When neutral antisite Ga on the In sublattice in orthorhombic Al3GaInN5 (space group #44) (supercell of 50 atoms) is calculated with DD-PBE0, the calculated largest energy gap near the Fermi level is 3.703 eV and the calculated energy separation between the highest filled and lowest empty states is 3.703 eV. When a Zn dopant on an Al site in zinc-blende aluminum nitride (1 out of 27) is calculated with r²SCAN, the ΔE_sub is 4.79 eV. We ran r²SCAN+rVV10 on the neutral Mo vacancy in tetragonal CrMo2NPt (space group #123) (supercell of 30 atoms) (remark: doubtful) and found that its near-Fermi-level density of states (DOS, window half-width ≈ 0.4 eV) is 0.715 states/eV per atom, its spin polarisation in the vicinity of the Fermi level is -5.97 %, its total spin moment per cell is 6.826 Bohr magnetons and its highest spin magnetic moment among all atomic sites is 2.260 Bohr magnetons. When a Ti dopant on a La site in monoclinic F6K3La (space group #12) (1 out of 4) is calculated with GGA-PBEsol, the total spin moment per cell is 1 Bohr magnetons and the highest spin magnetic moment among all atomic sites is 0.740 Bohr magnetons. We ran r²SCAN on the (10-10) surface of Nb2CoAl3 (space group P63/mmc) (13.3 Å film) and found that its surface formation energy is 2.10 J/m^2. We ran GGA-PBEsol on a neutral P interstitial in In5AlP6 (space group C2) (36-atom cell, from the pure elements) (remark: doubtful: it relaxed to a cell whose proportions differ from the given one's by over 8%) and found that its energy of formation is 2.83 eV. When a (0001)-oriented rhombohedral Pd3Se2 surface (space group #155) (5.2 Å thick film) is calculated with HSE, the calculated energy band gap is 0.00 eV. When trigonal As4Cu2Fe2Sr3 (space group #164) is calculated with r²SCAN, the a-axis lattice constant is 4.162 Å and the unit-cell edge length c is 16.06 Å. When rhombohedral Au4Ba8Rh (space group #166) is calculated with r²SCAN, the near-Fermi-level density of states (DOS, window half-width ≈ 0.4 eV) is 0.717 states/eV per atom. We ran HISS on a (10-11) film of Ta5Nb2Ni6 (about 8 Å thick (on the ordered crystal's own axes), with V for the outermost Nb) and found that its near-Fermi-level density of states (DOS, window half-width ≈ 0.2 eV) is 0.661 states/eV per atom. When a (010) slab of orthorhombic ruthenium monoboride (RuB) (space group #71) (12.3 Å thick film) is calculated with DFT-LDA (remark: doubtful: it includes the strain energy of another functional's geometry), the surface formation energy is 3.53 J/m^2. When a (100)-oriented tetragonal AlIn2Zr surface (space group #139) (4.1 Å thick film) is calculated with HISS (remark: doubtful: it includes the strain energy of another functional's geometry), the surface formation energy is 1.44 J/m^2. When monoclinic Ca2O12Se2SiTi (space group #5) is calculated with GGA-PBEsol, the electron band mass is 0.73 m0. When a Ta dopant on a Zr site in trigonal MgPdZr (space group #157) (1 out of 9) is calculated with HSE, the near-Fermi-level density of states (DOS, window half-width ≈ 0.4 eV) is 0.667 states/eV per atom. We ran GGA-PBEsol on rhombohedral Cd3Mg2S4Se (space group #160) and found that its incompressibility is 57 GPa. We ran r²SCAN+SOC on the (101) surface of TaW6 (space group I4/mmm) (9.4 Å film) and found that its near-Fermi-level density of states (DOS, window half-width ≈ 0.2 eV) is 0.744 states/eV per atom. We ran r²SCAN+rVV10 on a sheet of Ni2BiS (space group Pmma) (2 layers) and found that its average nearest-neighbour interatomic distance is 2.282 Å, its thickness between the outermost atoms is 10.15 Å and its avg. interlayer spacing is 6.606 Å. We ran r²SCAN on a (11-20)-oriented rhombohedral GdO2Rb surface (space group #166) (7.0 Å thick film) and found that its highest spin magnetic moment among all atomic sites is 6.894 Bohr magnetons. When a (11-20)-oriented film of BiO3Sr (thickness: approx. 12 Å, indexing: ordered cell) is calculated with GGA-PBEsol, the VBM depth below vacuum is 5.12 eV. We ran r²SCAN on the neutral Ge vacancy (site 1 of 3) in orthorhombic Ge5Si2 (space group #74) (28-atom host supercell, Si-rich regime) (remark: doubtful: a label or description may not fit the structure that was computed) and found that its energy of formation is 2.81 eV. When a (110)-oriented cubic CoIrZnZr surface (space group #216) (4.3 Å thick film) is calculated with HSE (remark: doubtful: it includes the strain energy of another functional's geometry), the surface formation energy is 2.09 J/m^2. We ran r²SCAN on the (110) surface of Cs2Ni3S4 (space group Fmmm) (5.0 Å film) (remark: doubtful: the cells may differ in a second way, such as a distortion that only some of them made, so their differences needn't come from the stated change) and found that its E_vac − E_CBM is 2.73 eV. When an ultrathin sheet of rhombohedral indium monoselenide (N = 2 layers) is calculated with rVV10, the directional harmonic mean hole mass ⟨1/mh*⟩⁻¹ is 1.704 m0. We ran optB88-vdW on a substitutional Zn impurity in rhodium metal (Rh) (1 out of 27) (remark: doubtful: it includes the strain energy of another functional's geometry) and found that its ΔE_sub is -0.31 eV. We ran r²SCAN on orthorhombic BaCa2Sn (space group #63) and found that its heat of formation is -0.55 eV/atom. We ran HSE on a Lu dopant on a Ti site (14-fold site) in cubic NiTi2 (space group #227) (1 out of 16) and found that its near-Fermi-level density of states (DOS, window half-width ≈ 0.4 eV) is 0.639 states/eV per atom. When a (100)-oriented monoclinic S5Sc5Si surface (space group #12) (11.0 Å thick film) is calculated with HSE, the WF is 3.54 eV. We ran r²SCAN on a Ge dopant on a P site in tetragonal Ag2KPSe4 (space group #121) (1 out of 4) and found that its a-axis lattice constant is 7.030 Å, its unit-cell edge length c is 8.396 Å, its mean dopant–neighbour distance over the 4 closest atoms is 2.347 Å and its relative variation of the volume per atom is -0.539 %. When a (10-10)-oriented trigonal Ba2F6Ni surface (space group #164) (9.9 Å thick film) is calculated with LDA+U, the E_vac − E_CBM is 0.80 eV. When a (100)-oriented tetragonal Cu3Ni4Zn surface (space group #139) (7.9 Å thick film) is calculated with HSE (remark: doubtful: it includes the strain energy of another functional's geometry), the surface formation energy is 1.68 J/m^2. We ran HSE on monoclinic PtS6SnTi (space group #8) and found that its calculated energy band gap is 1.73 eV. When tetragonal AgAuPd2Sb8 (space group #139) is calculated with GGA-PBEsol, the calculated energy band gap is 0.00 eV.